With PBE, we obtain for CrCsTe₂ (R3̄m, no. 166) an atomic volume of 33.1 Å^3/atom.
With r²SCAN+U, we obtain for CrFe₂O₄ (Imma, no. 74) an energy above the convex hull of competing phases of 12 meV/atom.
In experiments on S (native sulfur, Fddd), the band gap is 2.6 eV (approximate). With rev-vdW-DF2, we obtain for S (R-3) a theoretical energy band gap of 1.79 eV.
With PBE, we obtain for LiYRh2 (Fm-3m) an atomic volume of 16.6 Å^3/atom.
Calculations on VF₂ (Pbca, no. 61) with r²SCAN+U+rVV10 yield a maximum spin polarization of the current over all directions of 0.0 %, a largest altermagnetic band splitting of 0.00 eV, a mean altermagnetic band splitting of 0.000 eV and an energy gain of the most stable altermagnetic configuration over the lowest non-altermagnetic one of -3.4 meV per magnetic atom.
Calculations on sulvanite Cu3NbS4 (P-43m) with r²SCAN+rVV10 yield a theoretical minimum direct energy gap of 2.23 eV.
With r2SCAN, we obtain for GeSi (R3̄m, no. 166) a magnetization M of 0.00 Bohr magnetons per atom.
With AFQMC on the volume (against r²SCAN), we obtain for GaAlO3 (R-3) a relative AFQMC correction to the equilibrium volume of 0.6 %.
Calculations on Ru₂PbSrO₆ (I4/mmm, no. 139) with r2SCAN yield an atomic volume of 12.3 Å^3/atom.
Calculations on Na₂Se (Pnma, no. 62) with HSE06 yield a theoretical minimum direct energy gap of 2.66 eV.
Calculations on Fe2VO4 (Cmmm) with r²SCAN+U yield an atomic volume of 11.4 Å^3/atom.
With r2SCAN, we obtain for K₇Te₈ (P2/m, no. 10) a magnetization M of 0.00 Bohr magnetons per atom.